Simulation summary

| compound | space group | system | method | remark | result |
|---|---|---|---|---|---|
| WC | P$\bar{6}$m2, No. 187 | WC structure, sheared on the (10$\bar{1}$0) plane in the [0001] direction, all other stresses zero | RPBE | - | true shear stress (at 1.4% shear strain) 4.08 GPa; true shear stress (at 3.5% shear strain) 10.1 GPa; true shear stress (at 7% shear strain) 19.5 GPa; true shear stress (at 10.5% shear strain) 27.1 GPa; true shear stress (at 12.2% shear strain) 29.7 GPa; true shear stress (at 14% shear strain) 31.0 GPa |
| BAs | F-43m | in shear on (001) along [110], other stresses relaxed | DFT-r2SCAN | - | true shear stress (at 28% shear strain) 28.1 GPa |
| InP | F$\bar{4}$3m, No. 216 | ordered alloy with Ge substituting for 1 of 8 In atoms, F$\bar{4}$3m In$_7$GeP$_8$ cell, zero net charge, (111)[11$\bar{2}$] shear deformation with all other strains free to relax | RPBE | - | true shear stress (at 21% shear strain) 2.94 GPa; true shear stress (at 24.5% shear strain) 3.20 GPa; true shear stress (at 28% shear strain) 3.42 GPa; true shear stress (at 31.5% shear strain) 3.59 GPa; true shear stress (at 35% shear strain) 3.67 GPa; true shear stress (at 38.5% shear strain) 3.64 GPa |
| Be | P6$_3$/mmc, No. 194 | under (10$\bar{1}$0)[$\bar{1}$2$\bar{1}$0] shear, all other stress components relaxed | RPBE | - | true shear stress (at 1.4% shear strain) 1.89 GPa; true shear stress (at 3.5% shear strain) 4.64 GPa; true shear stress (at 7% shear strain) 8.73 GPa; true shear stress (at 10.5% shear strain) 11.8 GPa; true shear stress (at 12.2% shear strain) 12.9 GPa; true shear stress (at 14% shear strain) 13.6 GPa |
| Ru | Fm-3m | in shear on (111) along [-1-12], other stresses relaxed | RPBE | past the first instability in r2SCAN | true shear stress (at 28% shear strain) 27.7 GPa |
| LiF | Fm-3m | in shear on (110) along [1-10], other stresses relaxed | RPBE | - | true shear stress (at 1.4% shear strain) 0.33 GPa; true shear stress (at 3.5% shear strain) 0.80 GPa; true shear stress (at 7% shear strain) 1.54 GPa; true shear stress (at 10.5% shear strain) 2.15 GPa |
| Co | P63/mmc | in shear on (10-10) along [-12-10], other stresses relaxed | DFT-r2SCAN | - | true shear stress (at 5.2% shear strain) 2.21 GPa; true shear stress (at 5.7% shear strain) 2.07 GPa |
| Ti$_5$Si$_3$ | P6$_3$/mcm, No. 193 | Mn$_5$Si$_3$ structure, sheared on the (01$\bar{1}$0) plane in the [0001] direction, all other stresses zero | DFT-r2SCAN | - | true shear stress (at 1.4% shear strain) 1.43 GPa; true shear stress (at 3.5% shear strain) 3.56 GPa; true shear stress (at 7% shear strain) 6.97 GPa; true shear stress (at 10.5% shear strain) 10.2 GPa; true shear stress (at 14% shear strain) 13.1 GPa; true shear stress (at 17.5% shear strain) 15.7 GPa |
| Si2N2O | Cmc21 | sinoite structure, axes c < b < a, in shear on (001) along [110], other stresses relaxed | DFT-PBEsol | - | true shear stress (at 1.4% shear strain) 0.96 GPa; true shear stress (at 3.5% shear strain) 2.38 GPa; true shear stress (at 7% shear strain) 4.74 GPa; true shear stress (at 10.5% shear strain) 7.07 GPa; true shear stress (at 14% shear strain) 9.34 GPa; true shear stress (at 17.5% shear strain) 11.5 GPa |
| ScN | Fm$\bar{3}$m, No. 225 | under (111)[11$\bar{2}$] shear, all other stress components relaxed | DFT-r2SCAN | past the first instability in r2SCAN | true shear stress (at 52.5% shear strain) 40.9 GPa |